When W2Se3Te (P-6m2) is calculated with DFT-PBEsol (remark: doubtful), the hole mass (harmonic mean over directions) is 0.694 m_e.
We ran DFT (LDA) on argyrodite Li6PO5Cl and found that its calculated smallest direct gap is 5.563 eV.
We ran DFT-PBEsol on MnNbO3 (R-3) and found that its volume is 11 Å³/atom.
We ran r²SCAN+D3(BJ) on GaBiSe2Te (P3m1) ((0001)-plane biaxial strain: -0.8%) and found that its lattice constant a is 3.932 Å, its lattice constant c is 9.923 Å, its density is 7.051 g/cm³, its mean distance to the nearest neighbour is 2.772 Å, its shortest distance from Ga to its first shell of neighbours is 2.568 Å and its longest distance from Ga to its first shell of neighbours is 2.789 Å.
When NiPtCuAl5 (P4mm) is calculated with DFT (LDA) (remark: doubtful: it includes the strain energy of another functional's geometry), the formation energy is -0.5 eV/atom.
When YLu2Sc3Pd6 (Immm) (-0.5% [001] uniaxial strain) is calculated with DFT-PBEsol, the density of states within about 0.4 eV of the Fermi level is 0.661 states/eV per atom, the energy relative to the unstrained cell is 0.156 meV/atom and the uniaxial stress, positive in tension is -0.541 GPa.
We ran rSCAN on MoCuAl2 (P4/mmm) ((100)-plane biaxial strain: +2.4%) and found that its volume is 14 Å³/atom.
We ran SevenNet-0+D3(BJ) (machine-learned potential) on ZrSi3S8 (P2/m) and found that its energy relative to the P-3m1 order is 1.130 meV/atom.
We ran DFT-PBEsol on TaNbMn (Imma) (ferromagnetic (110) sheets with alternating magnetization) and found that its volume is 15 Å³/atom.
We ran DFT-HSE06 on Mg3Nb6O11 (P-3m1) ((0001)-plane biaxial strain: -1.5%) and found that its strain normal to the (0001) plane is 1.115 %.
When Pd5ZnBi (P4/mmm) is calculated with DFT-HSE06 (remark: doubtful: it includes the strain energy of another functional's geometry), the formation energy is -0.5 eV/atom.
When SiH2Br2 (C2/c) is calculated with r²SCAN+D3(BJ), the hole mass (harmonic mean over directions) is 2.822 m_e.
When Cu4As6N12O (I-43m) is calculated with DFT-PBEsol, the formation energy is 0.6 eV/atom.
We ran DFT-PBEsol on Cd7S2Se2Te3 (C2/m) and found that its volume is 24 Å³/atom.
We ran DFT-r2SCAN on CuTa2O6 (P4_2/mnm) (-1.5% [110] uniaxial strain) and found that its net magnetic moment is 0.1 μB/atom.
We ran DFT-HSE06 on MnFe3Te4 (P-42m) (remark: doubtful) and found that its calculated band gap is 1.9 eV.
When LaRu2GeSi (I4mm) is calculated with WC, the density of states within about 0.2 eV of the Fermi level is 0.441 states/eV per atom.
We ran PBEsol+U on CoB2O4 (C2/c) (AFM ↑↓↑↓) and found that its largest spin moment on one atom is 2.697 μB.
We ran DFT-HSE06 on Sr3Zn4Si2 (C2/m) (at 6 gigapascals) and found that its density of states within about 0.2 eV of the Fermi level is 0.304 states/eV per atom.
When CaSnS2 (P4/nmm) (initialized as orthorhombic Pmn2_1) is calculated with vdW-DF-cx, the formation energy is -1.5 eV/atom.
When Mn5Fe (Cm) ((100)-plane biaxial strain: -1.6%) is calculated with DFT-HSE06 (remark: doubtful: the cells may differ in a second way, such as a distortion that only some of them made, so their differences needn't come from the stated change), the volume is 10 Å³/atom.
We ran GFN1-xTB (tight binding) on Ga3AlNP3 (Pmm2) and found that its volume is 20 Å³/atom.
When Ca4As2HBr (R3m) (ordered R3m structure with 30% unlike-atom pairs) is calculated with BEEF-vdW (remark: doubtful: it includes the strain energy of another functional's geometry), the formation energy is -1.1 eV/atom.
We ran DFT (LDA) on BiScO3 (R3m) (remark: doubtful: it includes the strain energy of another functional's geometry) and found that its formation energy is -2.6 eV/atom.